Computed values

Crystal	Symmetry	Theory	Formation energy from the elements [eV atom⁻¹]
Y₃Sc₂Al₂N₇	I4/mmm	DFT (r2SCAN)	-1.7